Calculated properties

| Formula | Space group | System | Method | Remark | Result |
|---|---|---|---|---|---|
| splitting of a free MoO<sub>2</sub>S molecule into neutral MoOS and O fragments | - | - | B2GP-PLYP-D3(BJ)//ωB97X-D3(BJ) | not checked against measurements | ΔE<sub>diss</sub>(0 K) 6.12 eV |
| clean surface of InGaZnO<sub>4</sub> in the amorphous phase | - | surface Zn atom (bonded to 3 O, and to Cl of the adsorbate; 1.8 Å below the adsorbate-free surface's top heavy atom) beside intact adsorbed SiH2Cl2, adsorption density 0.86 nm⁻² | PBEsol ΔSCF on r²SCAN+rVV10 geometries | its lab check passed, but had no case like this; one small patch, and a learned potential made the glass; at best metastable, as a reacted form is lower | Zn 2p3/2 relative binding energy (substrate line set to zero) 0.68 eV |
| α-AlF<sub>3</sub>(01-12) at the pentacoordinated surface site | - | ligand transfer F* + Sn(acac)2 → acac* + SnF(acac), which hands acac to a top Al atom (originally bonded to 5 F), periodic surface cell, 1.92 nm² in area | rev-vdW-DF2//r²SCAN+rVV10 | not checked against measurements | reaction energy at infinite separation of both reactants and products -1.34 eV; E(adsorbed products) − E(separated reactants) -2.24 eV; E<sub>des</sub> of the gaseous product 0.90 eV |
| orthorhombic Si2 Ti1 | Cmcm, no. 63 | Ti excess of 0.2 at.% | RPBE + transition-state theory with r²SCAN vibrations | the same calculation in r2SCAN missed its lab check on diffusion in compounds; leaves out a mechanism that could be faster; a lower path may exist | activation energy for net-transport (non-tracer) diffusion of Si along the c axis at 300 °C 0.30 eV; base-10 logarithm of the net-transport diffusion coefficient of silicon along [001], as distinct from its tracer value, in cm²/s at 100 °C -8.9; base-10 logarithm of the net-transport diffusion coefficient of silicon along [001], as distinct from its tracer value, in cm²/s at 300 °C -7.3; base-10 logarithm of the net-transport diffusion coefficient of silicon along [001], as distinct from its tracer value, in cm²/s at 400 °C -6.9 |